## ruthenium aluminide (space group Pm$\bar{3}$m), Ta$_{\mathrm{Al}}$ defect
r²SCAN results
QTAIM atomic charge q(Ta): 1.42 e
local magnetic moment on Ta: 0.0 μ_B
Ω$_{rel}$: 5.3 Å3
d$_{min}$(Ta-Ru): 2.62 Å
d$_{min}$(Ta-Al): 3.00 Å

## amorphous SiO$_{2}$ surface with OH at an areal density of 4.1 nm⁻², Cl atom (bonded to Hf; accepting an H bond from O; one of 4 alike) of intact adsorbed HfCl4, adsorbed at a surface density of 0.69 × 10¹⁴ per cm²
PBEsol ΔSCF on r²SCAN+rVV10 geometries results
remark: not checked against measurements; one small patch, and a learned potential made the glass; the surface is metastable, as it has a lower form
ΔBE(Cl 2p3/2) vs. Cl bonded to Hf in HfCl$_{4}$(g): -1.97 eV

## Sn-doped non-polar orthorhombic HfO$_{2}$ (Pbcn), Sn on 3.12% of cation sites, 3.12% of O sites vacant and uncompensated, zero stress, one Hf$_{31}$SnO$_{62}$ special quasirandom structure (SQS)
HSE06 on r²SCAN+rVV10 geometries results
remark: not checked against measurements
calculated band gap E$_{g}$ (counting any defect levels): 2.64 eV

## gas-phase reaction Fe(dmbd)(CO)3 → Fe(CO)3 + dmbd, dmbd: 2,3-dimethylbutadiene
a collision-limit estimate on PBE0-D3(BJ) results
remark: not checked against measurements
upper limit of log10 k∞ (k∞ in s⁻¹) at 200 °C: -4.4
upper limit of log10 k∞ (k∞ in s⁻¹) at 300 °C: 0.0
upper limit of log10 k∞ (k∞ in s⁻¹) at 400 °C: 3.2

## polar orthorhombic (Pca21) ZrO2 with Ca on 3.12% of the cation sites and compensating vacancies on 1.56% of the O sites, (111) film at +2% biaxial strain, one quasi-random Zr31CaO63 cell, uniform polarization reversal through the tetragonal structure
r²SCAN+rVV10 results
remark: this method missed its lab check; real films switch at far lower fields
intrinsic coercive field from the maximum slope of the switching path, forward: 5.7 MV/cm
intrinsic coercive field from the maximum slope of the switching path, backward: 3.4 MV/cm

## a-Al$_{2}$O$_{3}$ slab with 7.2 surface OH per nm², reaction O-H* + MoO2Cl2 → O-MoO2Cl* + HCl at a full inhibitor layer of methanesulfonic acid (bound by MeSO3H + OH* → CH3SO3* + H2O; 3.6 per nm²), less one molecule per cell,, 1.11 nm² periodic slab, gas held at 10 Pa
transition-state theory on HSE06-D3(BJ)//r²SCAN+rVV10 results
remark: not checked against measurements; one patch of a glass that a learned potential made; the slab has a lower form; with estimated vibrations
log₁₀ of the net reaction rate per surface site (s⁻¹) at 250 °C, side reactions ignored: 0.8
log₁₀ of the net reaction rate per surface site (s⁻¹) at 400 °C, side reactions ignored: 0.6
log₁₀ of the net reaction rate per surface site (s⁻¹) at 550 °C, side reactions ignored: 0.5

## post-reaction complex of the gas-phase protolysis NbF$_{5}$ + HI → NbF$_{4}$I + HF, singlet state
ωB97M-V//ωB97X-D3(BJ) results
remark: not checked against measurements
H(298 K) − ΣH(free reactants, 298 K): 18.4 kJ mol⁻¹

## clean molybdenum (110) surface, reaction Mo(NtBu)2(NMe2)2 → Mo(NtBu)2(NMe2)* + NMe2* (Mo(NtBu)2(NMe2)2 = bis(tert-butylimido)bis(dimethylamido)molybdenum) at a full inhibitor layer of butanal (bound by butanal → C4H7O* + ½ H2; 5.9 per nm²), 1.54 nm² periodic slab, gas held at 10 Pa
transition-state theory on optB88-vdW//r²SCAN+rVV10 results
remark: not checked against measurements; a structure isn't fully relaxed; from a constrained structure, not a true saddle; with estimated vibrations
Arrhenius E$_{a}$ of the reaction from the adsorbed state at 250 °C: 4.83 eV
decadic logarithm of the rate coefficient in s⁻¹ for reaction out of the adsorbed state at 250 °C: -38.1
log10 γ (γ = reaction probability per collision) at 250 °C: -49.8

## gas-phase reaction Ir(thd)(cod) → Ir(thd) + cod, cod: 1,5-cyclooctadiene, thd: 2,2,6,6-tetramethyl-3,5-heptanedionato
a collision-limit estimate on ωB97M-V//PBE0-D3(BJ) results
remark: not checked against measurements
upper limit of log10 k∞ (k∞ in s⁻¹) at 200 °C: -32.0
upper limit of log10 k∞ (k∞ in s⁻¹) at 300 °C: -22.7
upper limit of log10 k∞ (k∞ in s⁻¹) at 400 °C: -16.2

## HfO2 (space group Pca21), Ir on Hf's site
r²SCAN results
distance between Ir and its nearest neighbor O in the +3 charge state: 1.88 Å
Ir displacement from the ideal lattice site, charge state +3: 0.07 Å
distance between Ir and its nearest neighbor O in the 0 charge state: 2.00 Å
Ir displacement from the ideal lattice site, charge state 0: 0.27 Å
distance between Ir and its nearest neighbor O in the -1 charge state: 2.06 Å
Ir displacement from the ideal lattice site, charge state -1: 0.38 Å

## H:Si$_{0.5}$Ge$_{0.5}$(100)-(2×1) with both atoms of every dimer singly H-terminated, surface Si atom (bonded to Si and 2 Ge, and to O of the adsorbate; level with the adsorbate-free surface's top heavy atom) beside reacted acetylacetone (enol) (turned into C5H9O2 (with H from the slab, on Si)), adsorbed at a surface density of 0.82 × 10¹⁴ per cm²
PBEsol ΔSCF on r²SCAN+rVV10 geometries results
remark: one random arrangement of the alloy; other products may be lower
Si 2p3/2 core-level binding energy (CLBE, from the surface's pre-adsorption vacuum level, aligned to one measured peak): 104.83 eV
Si 2p3/2 chemical shift referenced to the substrate's own Si 2p3/2 line: 0.75 eV

## iodine-passivated Si(100)-2×1 surface with one iodine atom on each dimer atom, etch step (*Si)2(*SiI)SiI + I2(g) → (*Si)(*SiI)SiI2 + *SiI (I2 breaking the Si-Si back bond), 1.18 nm² slab model
r²SCAN+rVV10 results
remark: a ligand bridges two atoms, which the equation doesn't show; includes the strain of a crowded layer
outward supercell dipole with surface-bound products minus that of the starting surface: -0.09 e Å

## added Zn atom in a-SiN:H (H content 20 at.%), total charge +1, E$_{F}$ halfway between the band edges, sample mean over cells with the metal at each cell's lowest-energy site
PBEsol on r²SCAN geometries results
remark: not checked against measurements; the glass is a bond-switching model; the guest binds to a flaw of the glass in some cells
solution energy with bulk zinc as the reference state: 2.05 eV
E$_{sol}$ vs. isolated Zn atom: 0.47 eV

## cubic boron phosphide, C$_{\mathrm{B}}$ defect, neutral charge state with 1 unpaired electron
HSE06 (partly with r²SCAN force constants) + T-matrix and Boltzmann transport results
remark: the same calculation in r2SCAN missed its lab check; leaves out scattering by the defect's spin or reorientation; from a small supercell, whose images affect the defect strongly
κ$_{ph}$ (T = 300 K, n$_{def}$ = 1 × 10¹⁷ cm⁻³): 536 W m⁻¹ K⁻¹
κ$_{lat}$(300 K) at a defect concentration of 1×10¹⁸ cm⁻³: 535 W m⁻¹ K⁻¹
phononic thermal conductivity at 300 K with 1 × 10¹⁹ defects per cubic centimetre: 526 W m⁻¹ K⁻¹
κ$_{latt}$(300 K) at a defect concentration of 1×10²⁰ cm⁻³: 456 W m⁻¹ K⁻¹
phonon heat conductivity for 1 × 10²¹ defects per cubic centimeter at 300 K: 247 W m⁻¹ K⁻¹

## amorphous InGaZnO$_{4}$ generated with a cooling rate of 270 K/ps, O atom (bonded to 2 Ga and 1 Zn; 3.79 Å from the defect) at interstitial H (charge -1; as H on metal; nearest metals Zn at 1.7 Å, In at 1.8 Å, Ga at 3.0 Å, Zn at 3.0 Å and Ga at 3.5 Å)
HSE06 on r²SCAN geometries results
remark: such values missed their lab check; a learned potential made the glass; usually not the lowest form at this charge
¹⁷O quadrupole coupling constant (C_Q): -2.72 MHz

## bare bixbyite-type Y$_{2}$O$_{3}$(111), reaction Y(tfac)* + Htfac(g) → Y(tfac)2* + H* (on O) (tfac = trifluoroacetylacetonate) at a top Y atom (originally bonded to 5 O), A = 1.94 nm² per surface cell
HSE06-D3(BJ)//r²SCAN+rVV10 results
remark: not checked against measurements; a state may be metastable
ligand-uptake reaction energy: -2.22 eV

## amorphous In-Ga-O with In:Ga = 1:5, O atom (bonded to 3 In and 1 Ga at 1.84 to 2.55 Å), pristine structure from quench run 2
HSE06 on r²SCAN geometries results
remark: such values missed their lab check; a learned potential made the glass
¹⁷O quadrupole coupling constant (C_Q): 2.66 MHz

## electron-induced ionization and fragmentation of an isolated Al(OSiH$_{3}$) molecule into atomic aluminum and a rearranged SiH$_{3}$O⁺ ion (2 outgoing electrons)
ωB97M-V//ωB97X-D3(BJ) results
remark: not checked against measurements
thermochemical onset at 0 K: 12.10 eV

## CFO on the (0001) surface of ruthenium
RPBE//rev-vdW-DF2 results
remark: the same calculation in rev-vdW-DF2 missed its lab check; some starts fell apart, so it may be short-lived
E$_{f}$ (vs. H$_{2}$O(g), CH$_{4}$(g), HF(g), H$_{2}$(g)): 2.13 eV

## InP(110) (clean surface), reaction Si2H6(g) → SiH3* + SiH3* (dissociative adsorption; SiH3 goes to the In atom and SiH3 to the P atom) at two top atoms that surface each other across a trough (bare In and bare P), lateral cell size 1.47 nm²
r²SCAN+rVV10 results
remark: charges from the smooth valence density
Bader partial charge q of the In reaction center in the transition state: 0.86 e
Bader partial charge q of the P reaction center in the transition state: -0.94 e

## alpha-Ti (space group P63/mmc), Cu on Ti's site next to a vacancy of Ti, in the lowest form on its migration path
GGA-PBEsol results
remark: a rival form or path lies close; this method missed its lab check
lowest principal value of the force dipole tensor (positive when it dilates the crystal): -11.6 eV
intermediate eigenvalue of the elastic dipole tensor (positive for lattice expansion): -10.1 eV
elastic dipole tensor, max. principal value (> 0 for expansion): -7.1 eV

## clean copper (111) surface, reaction Hf(NO3)4 → HfN4O12* (with its ring open) at a full inhibitor layer of butanethiol (bound by BuSH → C4H9S* + ½ H2; 6.1 per nm²), 1.48 nm² periodic slab, gas held at 10 Pa
transition-state theory on rev-vdW-DF2//r²SCAN+rVV10 results
remark: not checked against measurements; a higher saddle may lie on the way; a product has no bond to the surface, and might desorb; a surface atom is drawn up, over an unknown barrier; an unconfirmed saddle; with estimated vibrations
common logarithm of the rate coefficient for the reverse process (per second) at 250 °C: -2.0

## wurtzite zinc(II) oxide (space group P6$_{3}$mc), Ru$_{\mathrm{Zn}}$ defect, lowest-energy configuration for each charge state
DD-r²SCAN results
remark: not checked against measurements
lowest of the three principal elastic dipole components, charge +1, Fermi level pinned to the VBM (positive = lattice dilation): 7.1 eV
intermediate principal value of the force dipole tensor (elastic dipole, positive for dilation of the crystal) in the +1 charge state, E$_{F}$ at the valence band top: 8.5 eV
largest elastic dipole eigenvalue at charge +1, Fermi energy at the valence-band maximum (positive if the lattice expands): 8.5 eV

## dissociation of protonated C$_{5}$H$_{9}$NO$_{2}$ in water (C$_{5}$H$_{10}$NO$_{2}$⁺ ⇌ C$_{5}$H$_{9}$NO$_{2}$ + H⁺), ligand, in any protonation state: L-prolinate
ωB97M-V/SMD//B3LYP-D4 with 12 explicit outer waters results
remark: the method's mean absolute error on like measurements is 1.1 log units
−log K$_{a}$ at 25 °C: 0.5
standard reaction free energy ΔG° at 25 °C: 2.7 kJ mol⁻¹

## gas-phase dissociative ionization e⁻ + GeCp2 → GeCp + Cp⁺ + 2 e⁻
ωB97M-V//ωB97X-D3(BJ) results
remark: not checked against measurements
thermochemical onset at 0 K: 11.08 eV

## the gas-phase dissociation MoHF3⁻ → MoHF2 + F⁻
ωB97M-V//ωB97X-D3(BJ) results
remark: not checked against measurements
fragmentation energy at 0 K: 3.33 eV

## an O vacancy with added F near the interface of amorphous Al2O3 on amorphous InGaZnO4, 0.6 Å into the amorphous Al2O3 from interface 1
r²SCAN results
remark: one site in one model; shallow levels aren't counted
only stable charge state within the gap of amorphous InGaZnO$_{4}$: 1 e

## single Ni adatom on a freestanding 1T-ZrS$_{2}$ monolayer
r²SCAN+rVV10 results
remark: not checked against measurements
binding energy of the free neutral atom to the sheet (positive if bound): 4.51 eV

## Si dangling bond backed by two C and one N near the nitrided SiO$_{2}$/4H-SiC(11$\bar{2}$0) interface, 0.7 Å into the 4H-SiC from interface 1, Fermi level at the VBM of 4H-SiC, against H2 molecules
HSE results
remark: one site in one model; not checked against measurements
formation energy relative to the H-passivated site (q = +1): 0.29 eV
formation energy relative to the H-passivated site (q = 0): 1.68 eV
formation energy relative to the H-passivated site (q = -1): 4.44 eV

## β-Si3N4 (space group P63/m), S on N's site, charge -3, on the N site with 3 Si at 1.73 to 1.74 Å, atom: Si with 3 N at 1.98 to 1.99 Å, 1 S at 2.20 Å and 2 Si at 2.45 Å, 1.2 Å from the defect
HSE06 ΔSCF on r²SCAN geometries results
remark: such values missed their lab check; the frozen core may make Si's shifts 10 to 20% too large
Si 2p core-electron binding energy shift (ΔCEBE) relative to the pristine lattice: -2.56 eV

## substitutional fluorine impurity (F_O) in amorphous In-Ga-Zn-O of composition In:Ga:Zn = 2:1:2, averaged over sites, Fermi level at E$_{C}$, chemical potentials from ½F$_{2}$ and ½O$_{2}$
r²SCAN results
remark: a learned potential made the glass; not checked against measurements; some sites trap no further electrons
E$_{form}$, charge state +1: -1.17 eV

## added Ca atom in a-SiN:H (H content 20 at.%), net charge 0, mean of per-cell minimum-energy sites
DD-PBE0 on r²SCAN geometries results
remark: not checked against measurements; the glass is a bond-switching model; the guest binds to a flaw of the glass in some cells
E$_{sol}$ vs. isolated Ca atom: -3.80 eV